DFT results

Ga on Mg's site next to interstitial H in MgO (Fm-3m) (charge -1, spin 1/2, about C3v symmetry, nucleus: H with 1 Ga at 1.61 Å and 3 Mg at 1.84 Å, part of the defect, 1.61 Å from the atom with the most spin) was studied in PBEsol on HSE06 geometries (remark: this charge is never the stable one), where its ¹H Fermi contact coupling equals 215 MHz, its ¹H anisotropic hyperfine constant b (A∥ = a + 2b) equals 1.07 MHz and its net spin within the atom's Voronoi cell equals 0.109 electrons.
Within r2SCAN on HSE06 geometries, a boron vacancy adjacent to the hydrogen interstitial (V<sub>B</sub>–H<sub>i</sub>) in BN (F-43m, cubic) (charge +1, spin 3/2, about C3v symmetry, nucleus: H with 1 N at 1.03 Å, part of the defect, 2.04 Å from the atom with the most spin) (remark: a state with opposed spins is lower; not HSE06's ground state) is found to have a ¹H Fermi contact coupling of -0.57 MHz, a ¹H anisotropic hyperfine constant b (A∥ = a + 2b) of 3.39 MHz and a net spin within the atom's Voronoi cell of 0.061 electrons.